Calculated properties

We ran a mean-field microkinetic model on RPBE//rev-vdW-DF2 (worse than guessing on published processes) on thermal ALD of TiSi2 on Si/Ti-terminated C54-TiSi2(131) (axes a < b < c) from TiCpCl3, then SiH3Cl (doses: 10 Pa for 2 s then 100 Pa for 10 s, with 5 s purges) (remark: this model missed its lab check; the model has no sink for the precursor's carbon, so any that stays limits growth; saturation is unsure, as dense layers rebuild the surface; no growth of TiSi2, with solid SiC favoured; that may be false, as this functional puts deposition too far uphill) and found that its net growth per cycle (GPC) of Si at 200 °C is 0.00 atoms/nm², its net growth per cycle (GPC) of Ti at 200 °C is 0.00 atoms/nm², its net growth per cycle (GPC) of Si at 300 °C is 0.00 atoms/nm² and its net growth per cycle (GPC) of Ti at 300 °C is 0.00 atoms/nm².